PBE0-D3(BJ)//ωB97X-D3(BJ) gives the gas-phase ion-pair formation e⁻ + GeMe3(acac) → GeMe3⁺ + acac⁻ + e⁻ (acac: acetylacetonato) (remark: not checked against measurements) a minimum energy thermochemically required for the reaction at 0 K of 6.79 eV.